At the r2SCAN meta-GGA level, silver tin germanide (Ag<sub>14</sub>SnGe) in Amm2 shows a lattice parameter a of 9.481 Å, a b-axis length of 5.966 Å and a unit-cell parameter c of 10.06 Å. At the r²SCAN+rVV10 level, O_Cl in CdSnSCl2 in No. 63 (substituted fraction x = 1/12) shows a lattice parameter a of 3.977 Å, a b-axis length of 12.71 Å, a unit-cell parameter c of 9.514 Å, an average bond length at the dopant site (3 nearest neighbors) of 2.148 Å and a relative change in mean atomic volume of -2.585 %. According to r2SCAN meta-GGA, a Pb<sub>Ti</sub> center in C15 Co<sub>2</sub>Ti in Fd-3m (1 in 8) has a lattice parameter a of 6.625 Å, an average bond length at the dopant site (16 nearest neighbors) of 2.840 Å and a relative change in mean atomic volume of 2.132 %. According to r2SCAN meta-GGA, intermetallic NiCu<sub>2</sub>Sn<sub>4</sub> in R-3m has a lattice parameter a of 4.208 Å, a unit-cell parameter c of 26.61 Å, a theoretical density of 8.067 g/cm^3, a nearest-neighbor distance averaged over all atoms of 2.581 Å and a minimum interatomic distance of 2.485 Å. Experiment gives AlY (Pm-3m) a = 3.754 Å (CsCl type, 298 K). Experiment gives AlY (Cmcm) a density of 3.921 g/cm³ (X-ray density). According to r2SCAN meta-GGA, CsCl-type AlY has a lattice parameter a of 3.601 Å, a theoretical density of 4.120 g/cm^3, a nearest-neighbor distance averaged over all atoms of 3.119 Å and an average bond length from Y to its 8 closest atoms of 3.119 Å. According to r2SCAN meta-GGA, an In<sub>Ag</sub> center in intermetallic RhCo<sub>3</sub>PtAg in Cm (1 in 6) has a lattice parameter a of 8.783 Å, a b-axis length of 2.721 Å, a unit-cell parameter c of 7.478 Å, an average bond length at the dopant site (12 nearest neighbors) of 2.745 Å and a relative change in mean atomic volume of 0.653 %. According to r2SCAN meta-GGA, intermetallic CrNi<sub>14</sub>Ga in P4/mmm has a lattice parameter a of 4.959 Å and a unit-cell parameter c of 7.030 Å. At the r2SCAN meta-GGA level, a Li<sub>Pd</sub> center (site 1 of 3) in intermetallic Ca<sub>3</sub>La<sub>3</sub>Pd<sub>4</sub> in C2 (1 in 12) shows a lattice parameter a of 11.28 Å, a b-axis length of 11.62 Å, a unit-cell parameter c of 4.155 Å, an average bond length at the dopant site (9 nearest neighbors) of 3.222 Å and a relative change in mean atomic volume of 1.597 %. At the r2SCAN meta-GGA level, Cd<sub>3</sub>Mg<sub>3</sub>Se<sub>5</sub>Te in P3m1 shows a lattice parameter a of 4.333 Å and a unit-cell parameter c of 21.09 Å. According to r2SCAN meta-GGA, InGa6As6Sb in Cm has a lattice parameter a of 7.101 Å, a b-axis length of 4.099 Å and a unit-cell parameter c of 23.62 Å. At the r2SCAN meta-GGA level, Ge substituting for Al in CrFe2AlB4 in Pmmm (1 in 4) shows a lattice parameter a of 2.906 Å, a b-axis length of 2.914 Å, a unit-cell parameter c of 8.029 Å, an average bond length at the dopant site (2 nearest neighbors) of 2.257 Å and a relative change in mean atomic volume of -0.001 %. At the r2SCAN meta-GGA level, a Ba<sub>Rb</sub> center in rubidium lithium telluride (RbLiTe) in P4/nmm (1 in 16) shows a lattice parameter a of 4.962 Å, a unit-cell parameter c of 7.927 Å, an average bond length at the dopant site (14 nearest neighbors) of 3.885 Å and a relative change in mean atomic volume of -0.179 %. At the r2SCAN meta-GGA level, Hg4STe3 in R3m shows a lattice parameter a of 4.547 Å and a unit-cell parameter c of 44.45 Å. At the r2SCAN meta-GGA level, Al substituting for Zn in CaZn2Ga3 in P6/mmm (1 in 12) shows a lattice parameter a of 5.599 Å, a unit-cell parameter c of 4.135 Å, an average bond length at the dopant site (6 nearest neighbors) of 2.640 Å and a relative change in mean atomic volume of 0.534 %. At the r2SCAN meta-GGA level, Ag substituting for Cu in VCuGa2 in P4/mmm (1 in 8) shows a lattice parameter a of 3.865 Å, a unit-cell parameter c of 3.625 Å, an average bond length at the dopant site (12 nearest neighbors) of 2.727 Å and a relative change in mean atomic volume of 1.550 %. At the r2SCAN meta-GGA level, magnesium zirconium nitride (MgZr<sub>3</sub>N) in Pm-3m shows a lattice parameter a of 4.519 Å. At the r2SCAN meta-GGA level, a Ca<sub>Sr</sub> center in intermetallic Sr<sub>2</sub>Pd<sub>3</sub> in C2/c (1 in 12) shows a lattice parameter a of 5.582 Å, a b-axis length of 10.05 Å, a unit-cell parameter c of 8.284 Å, an average bond length at the dopant site (15 nearest neighbors) of 3.396 Å and a relative change in mean atomic volume of -0.804 %. According to r2SCAN meta-GGA, TiIr5 in Cmmm has a lattice parameter a of 3.839 Å, a b-axis length of 11.61 Å, a unit-cell parameter c of 3.845 Å, a theoretical density of 19.56 g/cm^3, a nearest-neighbor distance averaged over all atoms of 2.706 Å and a minimum interatomic distance of 2.704 Å. At the r2SCAN meta-GGA level, Ta substituting for Te (3-fold site) in Ga2Te5 in I4/m (1 in 20) shows a lattice parameter a of 8.078 Å, a unit-cell parameter c of 6.808 Å, an average bond length at the dopant site (2 nearest neighbors) of 2.671 Å and a relative change in mean atomic volume of -3.200 %. At the r2SCAN meta-GGA level, a S<sub>As</sub> center (next to 2 Cu and 2 Ge) in CuGe<sub>2</sub>As<sub>3</sub> in Cm (1 in 15) shows a lattice parameter a of 6.861 Å, a b-axis length of 11.84 Å, a unit-cell parameter c of 3.988 Å, an average bond length at the dopant site (4 nearest neighbors) of 2.335 Å and a relative change in mean atomic volume of -0.224 %. According to r2SCAN meta-GGA, Ga substituting for Si in Ca4Al3Si in Pmm2 (1 in 4) has a lattice parameter a of 4.313 Å, a b-axis length of 4.449 Å, a unit-cell parameter c of 11.41 Å, an average bond length at the dopant site (2 nearest neighbors) of 2.616 Å and a relative change in mean atomic volume of 0.868 %. At the DFT (PBEsol) level, a Co<sub>Ga</sub> center in chromium gallium carbide MAX phase (1 in 8) shows a lattice parameter a of 2.815 Å, a unit-cell parameter c of 12.43 Å, an average bond length at the dopant site (12 nearest neighbors) of 2.706 Å and a relative change in mean atomic volume of -0.774 %. According to r2SCAN meta-GGA, Sn<sub>3</sub>Si<sub>11</sub>C<sub>2</sub> in P3m1 has a lattice parameter a of 3.806 Å and a unit-cell parameter c of 25.46 Å. At the r2SCAN meta-GGA level, a N<sub>O</sub> center (next to 6 Ba) in barium nickel oxide (Ba<sub>3</sub>NiO<sub>4</sub>) in R-3c (1 in 16) shows a lattice parameter a of 7.846 Å, a unit-cell parameter c of 16.72 Å, an average bond length at the dopant site (6 nearest neighbors) of 2.781 Å and a relative change in mean atomic volume of 0.741 %. According to r2SCAN meta-GGA, a Br<sub>Te</sub> center (next to 4 Hg) in cadmium mercury telluride (CdHg<sub>4</sub>Te<sub>5</sub>) in I-4 (20% Br) has a lattice parameter a of 10.51 Å, a unit-cell parameter c of 6.650 Å, an average bond length at the dopant site (4 nearest neighbors) of 3.043 Å and a relative change in mean atomic volume of 3.498 %. According to r2SCAN meta-GGA, a S<sub>O</sub> center (site 7 of 7) in Zr<sub>2</sub>La<sub>2</sub>GeO<sub>9</sub> in C2/m (1 in 18) has a lattice parameter a of 17.93 Å, a b-axis length of 6.311 Å, a unit-cell parameter c of 8.181 Å, an average bond length at the dopant site (2 nearest neighbors) of 2.573 Å and a relative change in mean atomic volume of 7.351 %. At the r2SCAN meta-GGA level, a Li<sub>Zn</sub> center in intermetallic YSc<sub>2</sub>Pd<sub>4</sub>Zn in R-3m (1 in 4) shows a lattice parameter a of 4.598 Å, a unit-cell parameter c of 23.55 Å, an average bond length at the dopant site (14 nearest neighbors) of 2.947 Å and a relative change in mean atomic volume of -0.110 %. According to r2SCAN meta-GGA, Ta3Ga2N in P4132 has a lattice parameter a of 6.980 Å. According to DFT (PBEsol), a B<sub>C</sub> center (site 1 of 3) in chromium zirconium tantalum carbide (CrZrTaC<sub>3</sub>) in Imm2 (1 in 15) has a lattice parameter a of 3.137 Å, a b-axis length of 4.482 Å, a unit-cell parameter c of 9.263 Å, an average bond length at the dopant site (6 nearest neighbors) of 2.252 Å and a relative change in mean atomic volume of 0.355 %. Measurements on MoB2 (P6/mmm) find a = 3, c = 3.1 Å (hexagonal). According to r2SCAN meta-GGA, alpha-molybdenum diboride in P6/mmm has a lattice parameter a of 3.020 Å and a unit-cell parameter c of 3.327 Å. At the DFT (PBEsol) level, Mn substituting for Ti in TiCo in Pm-3m (1 in 16) shows a lattice parameter a of 2.934 Å, an average bond length at the dopant site (8 nearest neighbors) of 2.548 Å and a relative change in mean atomic volume of -0.652 %. According to HSE06 hybrid DFT, Se substituting for Te (8-fold site) in SrTe2 in Pnma (6.25% Se) has a lattice parameter a of 8.037 Å, a b-axis length of 4.401 Å, a unit-cell parameter c of 11.16 Å, an average bond length at the dopant site (8 nearest neighbors) of 3.310 Å and a relative change in mean atomic volume of -1.009 %.